Simulation summary

[HSE06] Cu₂ZnIn₂SeS₄ (space group Cm, monoclinic): computed VBM–CBM gap = 0.87 eV
[LDA] Li2BaSiTe4 (space group I-42m), neutral Si-on-Li antisite, 32-atom cell, from the pure elements (remark: doubtful: it includes the strain energy of another functional's geometry): ΔEf = 3.41 eV
[OFR2] Sr₅CaZn₆ (space group Cmmm, orthorhombic), (010) face, film thickness 8.0 Å: N(E) within ~0.2 eV of EF = 0.962 states/eV per atom
[HSE06] ScCr2Te4 (space group C2/m), (001) surface, 12.2 Å film: total magnetic moment per atom = 1.00 μ_B/atom